Computed values

Crystal, Symmetry, System, Method, Remark, Result
lisiguangite (BiCuPtS3), -, Mg_Cu center, HSE06 hybrid DFT, further charges may be stable, transition level ε(+/0) measured from the VBM 1.28 eV; transition level ε(+/0) measured down from the CBM 0.00 eV
CdGaON, "Pca21, No. 29", V_O center, HSE06 hybrid DFT, further charges may be stable, transition level ε(2+/0) measured from the VBM 0.96 eV; transition level ε(2+/0) measured down from the CBM 0.69 eV
CaZn(TeO3)2, "C2/c, No. 15", -, r2SCAN+rVV10, -, exfoliation energy E_exf with the layer frozen at its bulk geometry 26.8 meV/Å^2; interlayer spacing in the crystal 6.82 Å; minimum interlayer atom–atom distance 2.79 Å
wurtzite BeO, -, B_Be-H_i pair, r2SCAN meta-GGA, -, transition level ε(2+/0) measured from the VBM 3.65 eV; transition level ε(0/2-) measured from the VBM 6.82 eV
Hf2RuPdBi2, "I-42d, No. 122", C_Bi center, DD-RSH-CAM, further charges may be stable, transition level ε(2+/+) measured from the VBM 0.14 eV; transition level ε(2+/+) measured down from the CBM 0.43 eV
Ag2Ga2Te3S, C2, "(110) surface, ending in Te over Ga, Te and Ga, from the bulk band edges", HSE06 hybrid DFT, -, valence band maximum below the vacuum level 5.55 eV
BaSr2Ca(111) surface, "Fm-3m, No. 225", "outermost layer a half-occupied layer of Ba, subsurface Sr", r2SCAN meta-GGA, -, specific surface energy 0.46 J/m2
C10H14Cl4CoN4, "C2/c, No. 15", "neutral V_C center, 8f site at (0.01, 0.33, 0.39), C-rich conditions", r2SCAN+rVV10, -, formation energy 0.25 eV
HfZrO4, Pc, "Sr on Hf's site next to Ti on Hf's site, an ordered alloy", HSE06 hybrid DFT, the host may rearrange around Sr_Hf–Ti_Hf(0), total magnetic moment in charge state 0 0 μB
Mg3ZnO4, "P-43m, No. 215", N_O center, r2SCAN with HSE06 band edges, -, zero-phonon line for hole capture in charge state -1 2.87 eV; relaxation energy for hole capture in charge state -1 0.81 eV; mean phonon energy of the q → q + 1 hole-capture transition with q = -1 62 meV; lower bound on the Huang–Rhys factor S for hole capture in charge state -1 13.0; classical NMP hole-capture barrier (initial charge state -1) 1.31 eV; luminescence peak if a centre of charge -1 captures a hole radiatively 2.06 eV
alpha-NiMoO4, -, "neutral V_Ni center, Wyckoff position 4g (0, 0.19, 0), Ni-rich limit", r2SCAN+U, -, ΔM_net -4 μB
Mg2Pd3Cu(0001) surface, "P-3m1, No. 164", "outermost layer Mg, subsurface Pd and, on the other side, outermost layer Pd, subsurface Mg", r2SCAN meta-GGA, -, avg. surface energy γ_s 1.52 J/m2; half the trace of the mean surface stress tensor (tensile positive) 1.0 N/m